Simulation summary

At the SevenNet-0 (machine-learned potential) level, Ir4La4NiPd (space group C2/m, no. 12) shows a transverse wave speed c_T in a polycrystalline solid of 1.229 km s⁻¹ and a Debye temperature from elastic constants of 147.9 K.

At the PBEsol level, N2OTiZr (space group C2/m, no. 12) shows a transverse wave speed c_T in a polycrystalline solid of 4.392 km s⁻¹ and a Debye temperature from elastic constants of 637.1 K.

According to r2SCAN, AsSb3Y4 (space group Pm-3m, no. 221) has a transverse wave speed c_T in a polycrystalline solid of 2.745 km s⁻¹ and a Debye temperature from elastic constants of 295.9 K.

According to SevenNet-0 (machine-learned potential), BeHg2MgS6Zn2 (space group Cm, no. 8) has a transverse wave speed c_T in a polycrystalline solid of 2.148 km s⁻¹ and a Debye temperature from elastic constants of 257.1 K.

At the r2SCAN level, CSi7 (space group Amm2) shows a transverse wave speed c_T in a polycrystalline solid of 5.525 km s⁻¹ and a Debye temperature from elastic constants of 701.4 K.

At the PBEsol level, O8ScV2Y (space group I-4, no. 82) shows a transverse wave speed c_T in a polycrystalline solid of 3.475 km s⁻¹ and a Debye temperature from elastic constants of 523.1 K.

According to SevenNet-l3i5 (machine-learned potential), Ir6Zn3AlGa2 (space group Immm) has a transverse wave speed c_T in a polycrystalline solid of 1.752 km s⁻¹ and a Debye temperature from elastic constants of 244.9 K.

At the PBEsol level, As2Se4Sr (space group P1, no. 1) shows a transverse wave speed c_T in a polycrystalline solid of 1.221 km s⁻¹ and a Debye temperature from elastic constants of 134.3 K.

According to PBEsol, InO3Sb (space group Pna21, no. 33) has a transverse wave speed c_T in a polycrystalline solid of 2.131 km s⁻¹ and a Debye temperature from elastic constants of 298.1 K.

At the PBEsol level, FePd5V2 (space group I4/mmm, no. 139) shows a transverse wave speed c_T in a polycrystalline solid of 2.855 km s⁻¹ and a Debye temperature from elastic constants of 396.7 K.

At the HISS level, LaPt2Y (space group Amm2, no. 38) shows a transverse wave speed c_T in a polycrystalline solid of 1.701 km s⁻¹ and a Debye temperature from elastic constants of 198.0 K.

At the PET-OMAD-S (machine-learned potential) level, CdMg3Se4 (space group P-43m, no. 215) shows a transverse wave speed c_T in a polycrystalline solid of 1.776 km s⁻¹ and a Debye temperature from elastic constants of 199.8 K.

According to PBEsol, Ag2CaS4Si (space group I222, no. 23) has a transverse wave speed c_T in a polycrystalline solid of 1.839 km s⁻¹ and a Debye temperature from elastic constants of 226.3 K.

At the PBEsol level, GaSc4N5 (space group Imm2) shows a transverse wave speed c_T in a polycrystalline solid of 3.449 km s⁻¹ and a Debye temperature from elastic constants of 484.3 K.

At the PBEsol level, AsPSc2Se6Te2 (space group P1, no. 1) shows a transverse wave speed c_T in a polycrystalline solid of 1.703 km s⁻¹ and a Debye temperature from elastic constants of 186.7 K.

At the PBEsol level, CdCo2O3 (space group P3m1, no. 156) (remark: not the ground state) shows a transverse wave speed c_T in a polycrystalline solid of 1.528 km s⁻¹ and a Debye temperature from elastic constants of 224.0 K.

At the EAM (force field) level, AgAu2Pd9 (space group P-3m1, no. 164) shows a transverse wave speed c_T in a polycrystalline solid of 1.788 km s⁻¹ and a Debye temperature from elastic constants of 242.7 K.

At the PET-OMat-S (machine-learned potential) level, KSSeY (space group C2/m, no. 12) shows a transverse wave speed c_T in a polycrystalline solid of 2.472 km s⁻¹ and a Debye temperature from elastic constants of 268.8 K.

According to PBEsol, GaO4Ta (space group Cmmm, no. 65) has a transverse wave speed c_T in a polycrystalline solid of 3.557 km s⁻¹ and a Debye temperature from elastic constants of 532.2 K.

According to PBEsol, HfLa2O7Zr (space group Cm, no. 8) has a transverse wave speed c_T in a polycrystalline solid of 2.062 km s⁻¹ and a Debye temperature from elastic constants of 265.8 K.

At the SevenNet-0 (machine-learned potential) level, HfSn2V2Zr (space group Cmcm, no. 63) (remark: doubtful: it relaxed to a cell whose proportions differ from the given one's by over 8%) shows a transverse wave speed c_T in a polycrystalline solid of 1.613 km s⁻¹ and a Debye temperature from elastic constants of 198.3 K.

At the PBEsol level, HfRuSi2V (space group I-4m2, no. 119) shows a transverse wave speed c_T in a polycrystalline solid of 1.799 km s⁻¹ and a Debye temperature from elastic constants of 246.7 K.

At the PET-OMat-S (machine-learned potential) level, Cd2Hg2SSe2Te (space group C2) shows a transverse wave speed c_T in a polycrystalline solid of 1.477 km s⁻¹ and a Debye temperature from elastic constants of 157.7 K.

According to PET-MAD-S 1.6 (machine-learned potential), F2La3LuN2Se2 (space group Cm, no. 8) has a transverse wave speed c_T in a polycrystalline solid of 2.269 km s⁻¹ and a Debye temperature from elastic constants of 271.8 K.